Simulation summary

[DFT (r2SCAN)] CaMg2As2 (P-3m1), (0001) surface plane, Mg termination above As, from the bulk band edges: IP = 3.77 eV
[DFT (r2SCAN)] SrZrO3 (Cmcm), (010) surface plane, O termination above Zr2O2, from the bulk band edges: IP = 5.89 eV
[hybrid DFT (HSE06)] C4H6Mn2O6 (P2_1/c), (10-2) surface plane, H termination above O, from the bulk band edges: IP = 5.83 eV
[r2SCAN+U] Y2MgVO6 (P21/c), (001) surface, ending in 1.5 O (out of 2 O) over MgV, from the bulk band edges: IP = 4.75 eV
[hybrid DFT (HSE06)] GaAlO3 (Pna2_1), (100) surface plane, 3 O termination above 2 O, from the bulk band edges: IP = 8.55 eV
[hybrid DFT (HSE06)] scheelite-type NaReO4, (001) surface plane, 2 O termination above NaRe, from the bulk band edges: IP = 9.20 eV
[r2SCAN+rVV10] Ag2CdGeTeSe3 (Cm), (111) surface plane, Ag termination above Se and Cd, from the bulk band edges: IP = 5.32 eV
[hybrid DFT (HSE06)] Ba4ZrO6 (R-3c), (01-12) surface plane, O termination above 2 Ba, from the bulk band edges: IP = 3.48 eV
[DFT (r2SCAN)] Rb2UO2Cl4·2H2O (P-1), (001) surface, ending in H (out of ClH) over OH, Cl (out of ClH) and Rb, from the bulk band edges: IP = 7.81 eV
[hybrid DFT (HSE06)] Gd3CdAlS7 (P6_3), (10-10) surface plane, half a layer of Cd termination above S, from the bulk band edges: IP = 5.84 eV
[hybrid DFT (HSE06)] LaEr3S6 (P2_1/m), (001) surface plane, S termination above ErS, from the bulk band edges (remark: 4f levels left out): IP = 5.63 eV
[DFT (r2SCAN)] Nd3CuSnS7 (P6_3), (10-10) surface plane, half a layer of Cu termination above S, from the bulk band edges (remark: 4f levels left out): IP = 5.71 eV
[r2SCAN+U] BaNi2(PO4)2 (R-3), (01-12) surface plane, O termination above Ni, from the bulk band edges: IP = 6.90 eV
[DFT (r2SCAN)] SrBi2Ta2O9 (Aea2), (010) surface, ending in 2 O over Ta, from the bulk band edges: IP = 7.04 eV
[r2SCAN+rVV10] Sb8Se3S9 (P-1), (001) surface plane, Se termination above S, 2 Sb, 2 S and 2 S, from the bulk band edges: IP = 5.50 eV
[DFT (r2SCAN)] Sr2Fe3O3Se2 (Pbam), (110) surface plane, Fe termination above O, from the bulk band edges: IP = 4.40 eV
[DFT (r2SCAN)] ZnSiAsP (I2_12_12_1), (110) surface plane, ZnSiP2 termination above ZnSiAs2, from the bulk band edges: IP = 5.42 eV
[DFT (r2SCAN)] YP5 (P2_1/m), (10-1) surface plane, 2 P termination above YP2, from the bulk band edges: IP = 5.64 eV
[hybrid DFT (HSE06)] AgCd2GaS4 (I-42m), (001) surface plane, half a layer of Cd termination above 2 S, from the bulk band edges: IP = 6.03 eV
[r2SCAN+rVV10] CuInTeS (Cc), (110) surface plane, Te termination above In, from the bulk band edges: IP = 4.88 eV
[hybrid DFT (HSE06)] Cd7ZnTe8 (F-43m), (110) surface plane, Te termination above half a layer of Cd4Te2 and Cd3ZnTe4, from the bulk band edges: IP = 5.88 eV
[r2SCAN+rVV10] C5H8O5Zn (P2_1/c), (100) surface plane, H termination above H, from the bulk band edges: IP = 6.23 eV
[hybrid DFT (HSE06)] SnTe (Pnma), (001) surface plane, Sn termination above Te, from the bulk band edges: IP = 4.33 eV
[hybrid DFT (HSE06)] Sr2MnO4 (I4/mmm), (001) surface, ending in O over Sr, from the bulk band edges: IP = 4.61 eV